At the MACE-MPA-0 (machine-learned potential) level, orthorhombic HfSi2 (hafnium disilicide) (Immm, no. 71) (remark: doubtful: it relaxed to a cell whose proportions differ from the given one's by over 8%) shows a bulk elastic modulus of 131 GPa.
At the EAM (force field) level, trigonal Co2Cu (P-3m1, no. 164) shows a bulk elastic modulus of 151 GPa.
According to MACE-MPA-0 (machine-learned potential), rhombohedral NbHfO4 (R-3m, no. 166) has a bulk elastic modulus of 273 GPa.
According to GFN1-xTB (tight binding), tetragonal HfSi5N8 (I-4, no. 82) (remark: doubtful: the cell is unstable against strain in DFT) has a bulk elastic modulus of 189 GPa.
According to EAM (force field), FeCo2Pd (Pmmm) has a bulk elastic modulus of 167 GPa.
At the GGA-PBE level, PdAs2 (Pa-3) shows a bulk elastic modulus of 110 GPa.
At the MACE-MPA-0 (machine-learned potential) level, monoclinic MoMnS3 (P2_1/m, no. 11) (remark: not the ground state) shows a bulk elastic modulus of 29 GPa.
Experiment gives Sn (Fd-3m) a bulk modulus of 42.6 GPa (α (diamond cubic)). At the r²SCAN level, alpha-tin shows a bulk elastic modulus of 44 GPa.
At the PET-OMat-S (machine-learned potential) level, orthorhombic NbTaN2 (Imm2, no. 44) shows a bulk elastic modulus of 331 GPa.
Experimentally, Nb (Im-3m) has a bulk modulus of 170.2 GPa (298 K, isothermal). At the GFN1-xTB (tight binding) level, cubic Nb (niobium) (Im-3m, no. 229) shows a bulk elastic modulus of 101 GPa.
At the PET-MAD-S 1.6 (machine-learned potential) level, rhombohedral TlNaF4 (R-3m, no. 166) shows a bulk elastic modulus of 65 GPa.
In the lab, AlSb (zincblende, F-43m) shows a bulk modulus of 58 GPa. According to GGA-PBEsol, wurtzite aluminum antimonide has a bulk elastic modulus of 54 GPa.